Within r²SCAN, 1L SnSiSeTe (SnS-type, top Si/Te, bottom Sn/Se) (off-centring reoriented along the zigzag axis, fixed polar-form cell) (remark: not checked against measurements; the gap closes away from the polar form, so it's sensitive to the k-mesh) is found to have a ΔE vs. the polar structure of 239.56 meV per 4-atom cell.
Within optB88-vdW//rev-vdW-DF2, the reaction CH3CH2CH2CH3* → CH3CH2CH2CH2* + H* on Al/Ru-terminated RuAl(110) (remark: the same calculation in rev-vdW-DF2 missed its lab check) is found to have an activation energy from the adsorbed reactant of 0.74 eV and a TS energy vs. gas-phase reactant of 0.04 eV.